Computed values

We ran DFT-r2SCAN on the recoil ejection of AlO from the surface of initially clean Al(111) surface with O at a coverage of 3.6 × 10¹⁴ cm⁻² (AlO incl. shared ligands, outward surface-normal kick, 6 Al-Al, 1 Al-O, 2 O-Al surface bonds, Al 0.61 Å below the top atom, 0.83 nm² cell, 0 K) and found that its average Al-Al bond length to the surface before the kick is 2.84 Å, its bond length d_Al–O to the substrate before the impulse is 1.82 Å, its average O-Al bond length to the surface before the kick is 1.83 Å, its intragroup Al-O bond length before the kick is 1.82 Å, its summed Bader atomic charges of the moiety before the momentum kick is -0.39 e and its atoms-in-molecules (AIM) charge on the kicked Al before the impulse is 1.35 e.